Computed values

When tetragonal Zr3Pd6In (space group P4/mmm) is calculated with r2SCAN, the magnetic moment is 0.00 Bohr magnetons per atom.

We ran r²SCAN+U+rVV10 on tetragonal Cu4WO5 (space group I4) and found that its ΔEf is -1.15 eV atom⁻¹.

We ran r2SCAN on triclinic Sr32Ge8N31H(1-11) surface (space group P1) (remark: may be polar) and found that its surface formation energy is 0.71 J/m^2.

When tetragonal Li3Pd2 (space group I4/mmm) is calculated with r²SCAN+D4, the ΔEf is -0.34 eV atom⁻¹.

When Li2BaSnSe4 (space group I-42m) is calculated with HSE06, the calculated bandgap is 2.62 eV. In experiments on it, the band gap is 2.18 eV (tetragonal).

We ran HSE06 on monoclinic Ba5Ta2O10 (space group C2) and found that its calculated bandgap is 4.20 eV.

When HgIn14Se14 (space group R3) is calculated with r²SCAN+rVV10, the ΔEf is -0.58 eV atom⁻¹.

When cubic HgAl2F6 (space group Fd-3m) is calculated with r²SCAN+rVV10, the magnetic moment is 0.00 Bohr magnetons per atom.

When the (100) surface of spinel MgGa2O4 (space group Fd-3m) (slab: large) is calculated with the study of adsorption in HSE06 (starting from r²SCAN's structures), the energy of adsorption of OH from the Heyd–Scuseria–Ernzerhof (HSE06) functional is 2.19 eV.

We ran r2SCAN on cubic Sr3AsI3(100) surface (space group I4132) and found that its ionization potential (IP) is 4.33 eV.

When Cu16Al16SiTe16S15 (space group P1) (no spin) is calculated with B3LYP, the calculated bandgap is 1.56 eV.

We ran r2SCAN on cubic Pt6CuGe (space group Fm-3m) and found that its V/N is 14.8 Å³ per atom.

When orthorhombic Ni2MoO6 (space group Pbcn) is calculated with r²SCAN+U, the shear modulus of elasticity is 84 GPa and the tensile modulus is 211 GPa.

We ran r²SCAN+rVV10 on trigonal K2Nd18Te21 (space group P-3) and found that its elongation of the equilibrium crystal habit is 1, its flatness of the equilibrium crystal shape is 1, its weighted surface energy of the Wulff shape is 0.53 J/m^2 and its ΔEf (5 nm particle) is -1.535 eV atom⁻¹.

When hexagonal ScZn3As3(10-10) surface (space group P63mc) is calculated with r2SCAN, the ionization potential (IP) is 4.48 eV.

When hexagonal Zr5Sb3O(10-11) surface (space group P63/mcm) is calculated with r2SCAN, the surface formation energy is 1.07 J/m^2.

We ran r2SCAN on the (100) surface of Hg5Ga2Se8 (space group I-4m2) and found that its surface formation energy is 0.24 J/m^2.

When orthorhombic Sr2Ca2GeTe2 (space group Fdd2) is calculated with r²SCAN+rVV10, the shear modulus of elasticity is 21 GPa and the tensile modulus is 52 GPa.

When orthorhombic LaMoO3 (space group Pnma) is calculated with r²SCAN+U, the mass density is 6.98 g/cm3 and the ΔE vs. competing phases is -72 meV/atom.

When Cs3Sc8Hf4O8N8 (space group R32) is calculated with r²SCAN+rVV10, the ΔEf is -2.67 eV atom⁻¹.

When KMg2BiTe (space group Pnma) is calculated with HSE06+D3, the V/N is 31.5 Å³ per atom.

When monoclinic Hf3IrSi3 (space group C2/m) is calculated with r2SCAN, the calculated bandgap is 0.00 eV.

When tetragonal SrRhGe3 (space group P4/nmm) is calculated with r2SCAN, the V/N is 20.8 Å³ per atom.

We ran HSE06 on trigonal Ca2Nd2Mn2O9 (space group P321) (remark: 4f levels left out) and found that its calculated bandgap is 4.05 eV.